Computed values

formula & space group & case & method & remark & partial charge on indium from Bader analysis [e] & local magnetic moment on In [μ_B] & relaxation volume [Å³] & closest In-N contact [Å] & closest In-V contact [Å] \\
\hline
VN (vanadium mononitride) & P$\bar{6}$m2, #187 & indium at the vanadium position & r2SCAN & a structure wasn't relaxed in its final electronic state & 1.43 & 0.09 & 8.5 & 2.19 & 2.67 \\